When CaCo3Rh3As4 (P-6m2) is calculated with r²SCAN (remark: metallic, and in good metals electrons carry most of the heat), the Pugh's ratio B/G is 2.12, the longitudinal acoustic velocity is 5.51 km/s, the sound velocity vT (shear mode) is 2.96 km/s, the vm is 3.31 km/s, the T_Debye is 403 K and the minimum lattice thermal conductivity is 1.1 W/m-K. We ran r²SCAN on FeCo7 (Pmmm) (remark: metallic, and in good metals electrons carry most of the heat) and found that its Pugh's ratio B/G is 2.39, its longitudinal acoustic velocity is 6.03 km/s, its sound velocity vT (shear mode) is 3.12 km/s, its vm is 3.50 km/s, its T_Debye is 469 K and its minimum lattice thermal conductivity is 1.4 W/m-K. When MnPt7Si2 (I4/mmm) is calculated with r²SCAN (remark: metallic, and in good metals electrons carry most of the heat), the Pugh's ratio B/G is 2.87, the longitudinal acoustic velocity is 4.52 km/s, the sound velocity vT (shear mode) is 2.20 km/s, the vm is 2.47 km/s, the T_Debye is 297 K and the minimum lattice thermal conductivity is 0.81 W/m-K. We ran r²SCAN on SrIrAl11 (C2/m) (remark: metallic, and in good metals electrons carry most of the heat) and found that its Pugh's ratio B/G is 1.88, its longitudinal acoustic velocity is 5.97 km/s, its sound velocity vT (shear mode) is 3.33 km/s, its vm is 3.71 km/s, its T_Debye is 427 K and its minimum lattice thermal conductivity is 1.0 W/m-K. When Sc2BiTe (R3m) is calculated with r²SCAN+rVV10 (remark: metallic, and in good metals electrons carry most of the heat), the Pugh's ratio B/G is 1.83, the longitudinal acoustic velocity is 4.09 km/s, the sound velocity vT (shear mode) is 2.30 km/s, the vm is 2.56 km/s, the T_Debye is 256 K and the minimum lattice thermal conductivity is 0.55 W/m-K. When monoclinic Mo8O23 (P2/c) is calculated with r²SCAN+U, the Pugh's ratio B/G is 2.00, the longitudinal acoustic velocity is 6.13 km/s, the sound velocity vT (shear mode) is 3.36 km/s, the vm is 3.75 km/s, the T_Debye is 459 K and the minimum lattice thermal conductivity is 1.2 W/m-K. When Sr3Au3In8 (C2/m) is calculated with r²SCAN (remark: metallic, and in good metals electrons carry most of the heat), the Pugh's ratio B/G is 2.23, the longitudinal acoustic velocity is 3.23 km/s, the sound velocity vT (shear mode) is 1.71 km/s, the vm is 1.91 km/s, the T_Debye is 194 K and the minimum lattice thermal conductivity is 0.43 W/m-K. We ran r²SCAN on Ni9Sn2S2 (I-4m2) (remark: metallic, and in good metals electrons carry most of the heat) and found that its Pugh's ratio B/G is 2.53, its longitudinal acoustic velocity is 5.52 km/s, its sound velocity vT (shear mode) is 2.81 km/s, its vm is 3.15 km/s, its T_Debye is 399 K and its minimum lattice thermal conductivity is 1.1 W/m-K. We ran r²SCAN on V3Cr2Ga (P4/mmm) (remark: metallic, and in good metals electrons carry most of the heat) and found that its Pugh's ratio B/G is 1.68, its longitudinal acoustic velocity is 5.70 km/s, its sound velocity vT (shear mode) is 3.29 km/s, its vm is 3.65 km/s, its T_Debye is 458 K and its minimum lattice thermal conductivity is 1.2 W/m-K. We ran r²SCAN on Ta3Nb2Al (Cmmm) (remark: metallic, and in good metals electrons carry most of the heat) and found that its Pugh's ratio B/G is 2.89, its longitudinal acoustic velocity is 4.72 km/s, its sound velocity vT (shear mode) is 2.30 km/s, its vm is 2.58 km/s, its T_Debye is 295 K and its minimum lattice thermal conductivity is 0.77 W/m-K. We ran r²SCAN on LaNb2Ir2 (I4/mmm) (remark: metallic, and in good metals electrons carry most of the heat) and found that its Pugh's ratio B/G is 2.89, its longitudinal acoustic velocity is 4.51 km/s, its sound velocity vT (shear mode) is 2.20 km/s, its vm is 2.47 km/s, its T_Debye is 265 K and its minimum lattice thermal conductivity is 0.65 W/m-K. When CuAg3Zn4 (P4/mmm) is calculated with r²SCAN (remark: metallic, and in good metals electrons carry most of the heat), the Pugh's ratio B/G is 3.81, the longitudinal acoustic velocity is 4.08 km/s, the sound velocity vT (shear mode) is 1.80 km/s, the vm is 2.03 km/s, the T_Debye is 247 K and the minimum lattice thermal conductivity is 0.71 W/m-K. When Y2Cu4InGe3 (P-4m2) is calculated with r²SCAN (remark: metallic, and in good metals electrons carry most of the heat), the Pugh's ratio B/G is 2.09, the longitudinal acoustic velocity is 4.82 km/s, the sound velocity vT (shear mode) is 2.60 km/s, the vm is 2.90 km/s, the T_Debye is 333 K and the minimum lattice thermal conductivity is 0.83 W/m-K. We ran r²SCAN on YTa2Al4 (I4/mmm) (remark: metallic, and in good metals electrons carry most of the heat) and found that its Pugh's ratio B/G is 1.44, its longitudinal acoustic velocity is 5.87 km/s, its sound velocity vT (shear mode) is 3.53 km/s, its vm is 3.90 km/s, its T_Debye is 441 K and its minimum lattice thermal conductivity is 1.0 W/m-K. We ran r²SCAN on Ca3YPt8 (R3m) (remark: metallic, and in good metals electrons carry most of the heat) and found that its Pugh's ratio B/G is 2.36, its longitudinal acoustic velocity is 4.29 km/s, its sound velocity vT (shear mode) is 2.23 km/s, its vm is 2.50 km/s, its T_Debye is 281 K and its minimum lattice thermal conductivity is 0.69 W/m-K. When Ca4PdGe3 (Pmm2) is calculated with r²SCAN (remark: metallic, and in good metals electrons carry most of the heat), the Pugh's ratio B/G is 1.68, the longitudinal acoustic velocity is 4.66 km/s, the sound velocity vT (shear mode) is 2.69 km/s, the vm is 2.98 km/s, the T_Debye is 304 K and the minimum lattice thermal conductivity is 0.66 W/m-K. When TaS3 (P21/m) is calculated with r²SCAN+rVV10, the Pugh's ratio B/G is 1.66, the longitudinal acoustic velocity is 4.01 km/s, the sound velocity vT (shear mode) is 2.32 km/s, the vm is 2.57 km/s, the T_Debye is 288 K and the minimum lattice thermal conductivity is 0.68 W/m-K. When Ir3PtGe4 (Pm) is calculated with r²SCAN (remark: metallic, and in good metals electrons carry most of the heat), the Pugh's ratio B/G is 2.47, the longitudinal acoustic velocity is 4.50 km/s, the sound velocity vT (shear mode) is 2.31 km/s, the vm is 2.58 km/s, the T_Debye is 307 K and the minimum lattice thermal conductivity is 0.81 W/m-K. When YRhGa5 (P4/mmm) is calculated with r²SCAN (remark: metallic, and in good metals electrons carry most of the heat), the Pugh's ratio B/G is 1.83, the longitudinal acoustic velocity is 4.82 km/s, the sound velocity vT (shear mode) is 2.71 km/s, the vm is 3.02 km/s, the T_Debye is 343 K and the minimum lattice thermal conductivity is 0.83 W/m-K. We ran r²SCAN+U+rVV10 on C3H9Cl3MnN2O2 (Pca2_1) and found that its Pugh's ratio B/G is 2.65, its longitudinal acoustic velocity is 4.00 km/s, its sound velocity vT (shear mode) is 2.01 km/s, its vm is 2.25 km/s, its T_Debye is 294 K and its minimum lattice thermal conductivity is 0.86 W/m-K. When MgCrP2O7 (C2) is calculated with r²SCAN+U, the Pugh's ratio B/G is 1.88, the longitudinal acoustic velocity is 7.75 km/s, the sound velocity vT (shear mode) is 4.32 km/s, the vm is 4.81 km/s, the T_Debye is 644 K and the minimum lattice thermal conductivity is 1.8 W/m-K. We ran r²SCAN on Au3O4 (P2_1/c) (remark: metallic, and in good metals electrons carry most of the heat) and found that its Pugh's ratio B/G is 2.80, its longitudinal acoustic velocity is 3.41 km/s, its sound velocity vT (shear mode) is 1.68 km/s, its vm is 1.89 km/s, its T_Debye is 233 K and its minimum lattice thermal conductivity is 0.65 W/m-K. We ran r²SCAN on MgTaN2 (I4_1/amd) (remark: metallic, and in good metals electrons carry most of the heat) and found that its Pugh's ratio B/G is 1.37, its longitudinal acoustic velocity is 7.38 km/s, its sound velocity vT (shear mode) is 4.49 km/s, its vm is 4.96 km/s, its T_Debye is 682 K and its minimum lattice thermal conductivity is 1.9 W/m-K. We ran r²SCAN on SnVSe2 (P-6m2) (remark: metallic, and in good metals electrons carry most of the heat) and found that its Pugh's ratio B/G is 2.18, its longitudinal acoustic velocity is 3.76 km/s, its sound velocity vT (shear mode) is 2.01 km/s, its vm is 2.24 km/s, its T_Debye is 236 K and its minimum lattice thermal conductivity is 0.54 W/m-K. We ran r²SCAN on PdTl2 (I4/mcm) (remark: metallic, and in good metals electrons carry most of the heat) and found that its Pugh's ratio B/G is 3.89, its longitudinal acoustic velocity is 2.64 km/s, its sound velocity vT (shear mode) is 1.15 km/s, its vm is 1.30 km/s, its T_Debye is 137 K and its minimum lattice thermal conductivity is 0.34 W/m-K. We ran r²SCAN on Nb2RuIr3 (Cmmm) (remark: metallic, and in good metals electrons carry most of the heat) and found that its Pugh's ratio B/G is 2.02, its longitudinal acoustic velocity is 5.64 km/s, its sound velocity vT (shear mode) is 3.08 km/s, its vm is 3.44 km/s, its T_Debye is 414 K and its minimum lattice thermal conductivity is 1.1 W/m-K. When Rb2Pd3S4 (Fddd) is calculated with r²SCAN, the Pugh's ratio B/G is 2.43, the longitudinal acoustic velocity is 2.99 km/s, the sound velocity vT (shear mode) is 1.54 km/s, the vm is 1.73 km/s, the T_Debye is 176 K and the minimum lattice thermal conductivity is 0.40 W/m-K. When Ca2PdSi2 (C2/m) is calculated with r²SCAN (remark: metallic, and in good metals electrons carry most of the heat), the Pugh's ratio B/G is 1.80, the longitudinal acoustic velocity is 5.78 km/s, the sound velocity vT (shear mode) is 3.27 km/s, the vm is 3.63 km/s, the T_Debye is 393 K and the minimum lattice thermal conductivity is 0.90 W/m-K. When Ca6IrZn (Amm2) is calculated with r²SCAN (remark: metallic, and in good metals electrons carry most of the heat), the Pugh's ratio B/G is 1.92, the longitudinal acoustic velocity is 3.71 km/s, the sound velocity vT (shear mode) is 2.06 km/s, the vm is 2.29 km/s, the T_Debye is 216 K and the minimum lattice thermal conductivity is 0.43 W/m-K. When MnPd9Zn2 (P4/mmm) is calculated with r²SCAN (remark: metallic, and in good metals electrons carry most of the heat), the Pugh's ratio B/G is 3.74, the longitudinal acoustic velocity is 4.58 km/s, the sound velocity vT (shear mode) is 2.03 km/s, the vm is 2.29 km/s, the T_Debye is 279 K and the minimum lattice thermal conductivity is 0.80 W/m-K. When LaIrGaN (P4/nmm) is calculated with r²SCAN (remark: metallic, and in good metals electrons carry most of the heat), the Pugh's ratio B/G is 3.11, the longitudinal acoustic velocity is 4.52 km/s, the sound velocity vT (shear mode) is 2.14 km/s, the vm is 2.41 km/s, the T_Debye is 277 K and the minimum lattice thermal conductivity is 0.73 W/m-K. We ran r²SCAN+U on Ca2Ta2VO8 (C2/c) and found that its Pugh's ratio B/G is 2.57, its longitudinal acoustic velocity is 5.52 km/s, its sound velocity vT (shear mode) is 2.79 km/s, its vm is 3.13 km/s, its T_Debye is 404 K and its minimum lattice thermal conductivity is 1.2 W/m-K.